Computed values

InGaZnO4 in a low-density amorphous state at 5.53 g/cm³, O atom (neighbours Ga at 1.84 Å (which has 4 O), Ga at 1.86 Å (3 O), In at 2.30 Å (6 O); 2.48 Å from the defect) at an O vacancy (charge +1; the missing O was bonded to 2 Ga and 3 Zn; nearest metals Ga at 1.6 Å, Zn at 2.3 Å, Zn at 2.4 Å, Ga at 2.4 Å and Zn at 2.4 Å)
functional: DFT (r2SCAN)
remark: not checked against measurements; a learned potential made the glass; this form is never the stable one in HSE06
isotropic ¹⁷O hyperfine coupling: -59.8 MHz
principal ¹⁷O hyperfine value (smallest in size): -47.3 MHz
principal ¹⁷O hyperfine value (middle in size): -47.6 MHz
principal ¹⁷O hyperfine value (largest in size): -84.5 MHz